{"compound": "ferroelectric LiNbO3", "space_group": "R3c", "system": "Pb on Nb's site", "method": "HSE06", "remark": "this charge state isn't settled", "distance from the Pb atom to its nearest neighbour, O (charge +3) [Å]": 2.05, "displacement of the Pb atom from the lattice site (charge +3) [Å]": 0.14, "distance from the Pb atom to its nearest neighbour, O (charge +1) [Å]": 2.05, "displacement of the Pb atom from the lattice site (charge +1) [Å]": 0.11, "distance from the Pb atom to its nearest neighbour, O (charge -1) [Å]": 2.08, "displacement of the Pb atom from the lattice site (charge -1) [Å]": 0.04}
{"compound": "wurtzite BeO", "space_group": "P6_3mc, #186", "system": "Pb_Be center", "method": "r²SCAN", "distance from the Pb atom to its nearest neighbour, O (charge -1) [Å]": 2.20, "displacement of the Pb atom from the lattice site (charge -1) [Å]": 0.18, "distance from the Pb atom to its nearest neighbour, O (charge -2) [Å]": 2.21, "displacement of the Pb atom from the lattice site (charge -2) [Å]": 0.23, "distance from the Pb atom to its nearest neighbour, O (charge -4) [Å]": 2.19, "displacement of the Pb atom from the lattice site (charge -4) [Å]": 0.28}
{"compound": "ferroelectric LiTaO3", "space_group": "R3c", "system": "Pb on Ta's site", "method": "r²SCAN", "distance from the Pb atom to its nearest neighbour, O (charge +3) [Å]": 2.06, "displacement of the Pb atom from the lattice site (charge +3) [Å]": 0.10, "distance from the Pb atom to its nearest neighbour, O (charge -1) [Å]": 2.08, "displacement of the Pb atom from the lattice site (charge -1) [Å]": 0.02, "distance from the Pb atom to its nearest neighbour, O (charge -3) [Å]": 2.29, "displacement of the Pb atom from the lattice site (charge -3) [Å]": 0.22}
{"compound": "rhombohedral LaAlO3", "space_group": "R-3c", "system": "Pb on Al's site", "method": "r²SCAN", "distance from the Pb atom to its nearest neighbour, O (charge +1) [Å]": 2.07, "displacement of the Pb atom from the lattice site (charge +1) [Å]": 0.00, "distance from the Pb atom to its nearest neighbour, O (charge -1) [Å]": 2.22, "displacement of the Pb atom from the lattice site (charge -1) [Å]": 0.36}